Calculated properties

PW91 run on Al3InCu2 in Fmm2, (110) facet, film 8.8 angstroms in thickness finished: workfunction = 4.05 eV
r2SCAN run on NbTiO4, film, in (010) orientation,, t_film ≈ 10 Å, surface ∥ parent {110}_tet, Se replacing the outermost O finished: workfunction = 4.68 eV
LDA run on Te-I, (0001) facet, film 9.9 angstroms in thickness finished: workfunction = 4.85 eV [observed: Te (A8, P3121): work function = 4.76 eV (photoelectric)]
PBE run on TiGeSi in C2/c, (001) facet, film 8.7 angstroms in thickness finished: workfunction = 3.81 eV
PBEsol run on InSn in C2/m, (010) facet, film 6.7 angstroms in thickness finished: workfunction = 4.05 eV
LDA run on CoRuSi2 in P21, (100) facet, film 9.1 angstroms in thickness finished: workfunction = 4.68 eV
RPBE run on HfTi2CN2 in Imm2, (010) facet, film 4.3 angstroms in thickness finished: workfunction = 2.41 eV
r2SCAN run on fluorite-type TiH2, (110) facet, film 7.8 angstroms in thickness finished: workfunction = 3.09 eV
r2SCAN run on In2CO in P3m1, (11-20) facet, film 5.6 angstroms in thickness (remark: doubtful) finished: workfunction = 4.81 eV
PBEsol run on SnTiS2Se2, tin-site bismuth in a sheet, x_Bi = 25% (remark: doubtful) finished: workfunction = 5.76 eV
PBEsol run on dhcp Au, (0001) facet, film 11.9 angstroms in thickness finished: workfunction = 5.35 eV [observed: Au (Fm-3m): work function = 5.1 eV (approximate)]
r2SCAN run on TaWMo, (100) film, about 8 Å thick (on the ordered crystal's own axes), with Nb for the outermost Mo finished: workfunction = 3.96 eV